Simulation summary

Task: estimate the HSE06 result for Na2NbO6Os (P2_1/c, no. 14).
Answer: largest atom-resolved magnetic moment 1.31 μ_B, Js 0.00 T and energy change from FM to the most stable non-FM ordering -145 meV per magnetic atom

Q: What does r²SCAN+U+rVV10 give for BiNi3O6 (Pnma, no. 62) (remark: the magnetic order is undecided)?
A: The largest atom-resolved magnetic moment is 1.62 μ_B, the Js is 0.00 T, the magnitude of the spin polarization at the Fermi level is 0.00 % and the energy change from FM to the most stable non-FM ordering is -3 meV per magnetic atom.

Q: What does HSE06 give for LiLa4MoRe2O12 (P-1)?
A: The largest atom-resolved magnetic moment is 1.53 μ_B, the Js is 0.14 T and the energy change from FM to the most stable non-FM ordering is -146 meV per magnetic atom.

Task: estimate the r²SCAN result for CaCo2N2 (P-3m1, no. 164).
Answer: largest atom-resolved magnetic moment 1.70 μ_B, Js 0.00 T, magnitude of the spin polarization at the Fermi level 0.00 % and energy change from FM to the most stable non-FM ordering -157 meV per magnetic atom

Task: estimate the r²SCAN result for Sn2VW (I4mm, no. 107) (remark: the magnetic order is undecided).
Answer: largest atom-resolved magnetic moment 0.53 μ_B, Js 0.00 T, magnitude of the spin polarization at the Fermi level 0.00 % and energy change from FM to the most stable non-FM ordering -1 meV per magnetic atom

Task: estimate the r²SCAN result for molybdenum pentoxide (Mo2O5) (Cmmm, no. 65).
Answer: largest atom-resolved magnetic moment 0.23 μ_B, Js 0.00 T, magnitude of the spin polarization at the Fermi level 0.00 % and energy change from FM to the most stable non-FM ordering -12.6 meV per magnetic atom

Q: What does r²SCAN+U give for FeLa2O6V (P2_1/c, no. 14) (remark: the magnetic order is undecided)?
A: The largest atom-resolved magnetic moment is 3.93 μ_B and the Js is 0.29 T.

Q: What does r²SCAN+rVV10 give for Co6Ni3S8 (R3m, no. 160)?
A: The largest atom-resolved magnetic moment is 1.01 μ_B, the Js is 0.02 T and the magnitude of the spin polarization at the Fermi level is 12 %.

Q: What does r²SCAN+rVV10 give for Ta2NiO4Se2 (P-1)?
A: The largest atom-resolved magnetic moment is 1.30 μ_B, the Js is 0.00 T and the energy change from FM to the most stable non-FM ordering is -99 meV per magnetic atom.

Q: What does r²SCAN+rVV10 give for MgNb2RuSe6 (Pm, no. 6) (remark: the magnetic order is undecided)?
A: The largest atom-resolved magnetic moment is 0.16 μ_B, the Js is 0.00 T, the magnitude of the spin polarization at the Fermi level is 0.00 % and the energy change from FM to the most stable non-FM ordering is -3 meV per magnetic atom.

Task: estimate the r²SCAN result for CMn3Ru (P-4m2, no. 115).
Answer: largest atom-resolved magnetic moment 2.80 μ_B, Js 0.00 T, magnitude of the spin polarization at the Fermi level 0.00 % and energy change from FM to the most stable non-FM ordering -191.4 meV per magnetic atom

Q: What does r²SCAN give for BFeRu2 (P6_3/mmc, no. 194)?
A: The largest atom-resolved magnetic moment is 3.08 μ_B, the Js is 0.00 T, the magnitude of the spin polarization at the Fermi level is 0.00 % and the energy change from FM to the most stable non-FM ordering is -85 meV per magnetic atom.